Calculated properties

BaSi2 in R-3m by mBEEF → density of states within about 0.4 eV of the Fermi energy 0.248 states/eV per atom
YBiO3 in R-3, (10-11) surface, 9.8 Å film by HSE06 hybrid DFT → ionization potential (IP) 6.28 eV